DFT results

When monoclinic Ag4Au4S3Se (Cm, monoclinic) is calculated with hybrid DFT (HSE06), the E_form is -0.13 eV/atom. When cubic CaNaP (F-43m, cubic) is calculated with DFT (PBEsol), the E_form is -0.81 eV/atom. When monoclinic Al6Hf4NbW (C2/m, monoclinic) is calculated with hybrid DFT (HSE06), the E_form is -0.30 eV/atom. We ran DFT (r2SCAN) on monoclinic Al2CdIn2O8Zn (Cm, monoclinic) and found that its E_form is -2.11 eV/atom. When trigonal CNP2V4 (P-3m1, trigonal) is calculated with hybrid DFT (HSE06) (remark: doubtful: it includes the strain energy of another functional's geometry), the E_form is -0.89 eV/atom. When InY4Ga3 (P4/mmm) is calculated with PET-OMat-S (machine-learned potential), the E_form is -0.56 eV/atom. We ran DFT (PBEsol) on tetragonal GeN2OTi (I4mm, tetragonal) and found that its E_form is -1.11 eV/atom. When orthorhombic Al3Ga2P3Se3 (Pmm2, orthorhombic) is calculated with rSCAN, the E_form is -0.78 eV/atom. We ran LAK on orthorhombic AsCdP (I2_12_12_1, orthorhombic) (remark: doubtful: it includes the strain energy of another functional's geometry) and found that its E_form is -0.14 eV/atom. When orthorhombic Fe4Si3SnY2 (Amm2, orthorhombic) is calculated with hybrid DFT (HSE06), the E_form is -0.48 eV/atom. When hexagonal AlGeY (P-62m, hexagonal) is calculated with DFT (PBEsol), the E_form is -0.65 eV/atom. When Zn3Se2Te (C222) is calculated with PET-OMat-S+D3(BJ) (machine-learned potential), the E_form is -0.44 eV/atom. When trigonal BiLaO6Ti (P312, trigonal) is calculated with hybrid DFT (HSE06), the E_form is -2.38 eV/atom. When trigonal ZrMo2O8 (zirconium molybdate) (P-3m1, trigonal) is calculated with r²SCAN+D3(BJ), the E_form is -2.53 eV/atom. When orthorhombic Al2La2O2SSe3 (Pmc2_1, orthorhombic) is calculated with r²SCAN+D3(BJ), the E_form is -2.47 eV/atom. When hexagonal In3Ir2Mg3Rh (P-62m, hexagonal) is calculated with SevenNet-l3i5 (machine-learned potential), the E_form is -0.33 eV/atom.